- orthorhombic AlAgSeS [I2_12_12_1, No. 24], biaxially strained by -1% in the (001) plane: DFT-PBEsol energy relative to the unstrained structure 0.918 meV/atom, mean in-plane stress σ_∥ (positive = tensile) -0.615 GPa
- monoclinic V6CN5 [P2/m, No. 10], biaxially strained by +1% in the (001) plane: GFN1-xTB (tight binding) energy relative to the unstrained structure 2.015 meV/atom, mean in-plane stress σ_∥ (positive = tensile) 2.766 GPa
- monoclinic SiGeP2O [P2_1, No. 4], (010) biaxial strain, ε_∥ = +1.5%, ε_⊥ = 0: SevenNet-l3i5+D3(BJ) (machine-learned potential) energy relative to the unstrained structure 3.352 meV/atom, mean in-plane stress σ_∥ (positive = tensile) 2.059 GPa
- tetragonal ordered SrZr0.5Ti0.5O3 [I4/m, No. 87], uniaxial [001] strain of +1%, laterally clamped: rigid-ion Morse (force field) energy relative to the unstrained structure 1.146 meV/atom, σ_uniaxial (tensile > 0) 2.747 GPa
- 3C-carborundum [F-43m, No. 216], uniaxial [001] strain of +2%, laterally clamped: DFT-r2SCAN energy relative to the unstrained structure 5.228 meV/atom, σ_uniaxial (tensile > 0) 8.189 GPa
- orthorhombic ordered Mg0.5Zn0.5O [Pmc2_1, No. 26], ε_[100] = +0.8%, uniaxial: PET-MAD-S 1.6 (machine-learned potential) energy relative to the unstrained structure 0.288 meV/atom, σ_uniaxial (tensile > 0) 0.984 GPa
- CdHg3Te4 [P-4m2], +3% shear strain between [100] and [001]: DFT-PBEsol energy relative to the unstrained structure 1.690 meV/atom, shear stress 0.566 GPa
- orthorhombic ordered Zr0.25Ti0.75O2 [C222, No. 21], ε_[001] = +1.5%, uniaxial: DFT-PBEsol energy relative to the unstrained structure 1.237 meV/atom, σ_uniaxial (tensile > 0) 2.258 GPa
- 2H-elemental silicon, biaxially strained by -0.75% in the (0001) plane: revPBE energy relative to the unstrained structure 1.616 meV/atom, mean in-plane stress σ_∥ (positive = tensile) -1.657 GPa
- trigonal MgSnN2 (magnesium tin nitride) [P3m1, No. 156], biaxially strained by +1.6% in the (11-20) plane: WC energy relative to the unstrained structure 4.663 meV/atom, mean in-plane stress σ_∥ (positive = tensile) 3.263 GPa
- Ge2AsP, sheet, +4.5% biaxial strain in its plane: DFT-PBE energy relative to the unstrained structure 33.90 meV/atom, average in-plane stress σ_2D (+ tensile, − compressive) 3.248 N/m
- tetragonal ordered RbCl0.5Br0.5 [P4/mmm, No. 123], biaxially strained by -1.5% in the (001) plane: PET-OMAD-S (machine-learned potential) energy relative to the unstrained structure 2.010 meV/atom, mean in-plane stress σ_∥ (positive = tensile) -0.699 GPa
- In2PAs [Pmn21], -1% uniaxial strain along [100]: SevenNet-0+D3(BJ) (machine-learned potential) energy relative to the unstrained structure 0.530 meV/atom, σ_uniaxial (tensile > 0) -0.629 GPa
- trigonal Co6TiGe3Si3 [P3m1, No. 156], biaxially strained by -1% in the (0001) plane: CHGNet 0.3.0 (machine-learned potential) energy relative to the unstrained structure 1.661 meV/atom, mean in-plane stress σ_∥ (positive = tensile) -2.064 GPa
- 1T-SnSe2 [P-3m1], -1.5% uniaxial strain along [0001]: MACE-MPA-0+D3(BJ) (machine-learned potential) energy relative to the unstrained structure 0.400 meV/atom, σ_uniaxial (tensile > 0) -0.330 GPa
- monoclinic VTaSi4 [P2, No. 3], (100) biaxial strain, ε_∥ = +2%, ε_⊥ = 0: PET-OMAD-S (machine-learned potential) energy relative to the unstrained structure 14.60 meV/atom, mean in-plane stress σ_∥ (positive = tensile) 8.313 GPa